Calculated properties

Within GAM, AgCl4Cs2F2Tl (I4/mmm) (remark: doubtful: the cell and its end members may not have kept one structure) is found to have a mixing enthalpy with respect to Fm-3m Cs2AgTlF6 and Fm-3m Cs2AgTlCl6 of 18.61 meV per atom.